DFT results

| Compound | System | Functional | Remark | Oxygen-17 quadrupolar coupling C_Q [MHz] | Electric field gradient asymmetry parameter |
|---|---|---|---|---|---|
| amorphous oxide of In and Ga in the atomic ratio 1:2 | O atom (bonded to 2 In and 2 Ga; 3.36 Å from the defect) at interstitial H (charge +1; as a hydroxyl; nearest metals Ga at 2.4 Å, In at 2.6 Å, In at 2.7 Å, In at 2.9 Å and Ga at 3.1 Å) | r2SCAN | such values missed their lab check; a learned potential made the glass | 4.99 | 0.28 |